Computed values

| Formula | Case | Method | Remark | Dopant solution energy (source: hexagonal La2O3, sink: monoclinic ZrO2) [eV per La] |
|---|---|---|---|---|
| free-standing (001) slab of polar orthorhombic (Pca21) ZrO2 with 6 cation layers | c-axis polarization, 1×2 cell (53 Å²) containing 1 O vacancy and 2 La in place of Zr, the dopants in the outermost cation plane on the P+ side, with 2 OH⁻ adsorbed on P+ and 2 H⁺ on P− | one-shot HSE06 on r²SCAN+rVV10 orbitals and geometries | not checked against measurements | -0.754 |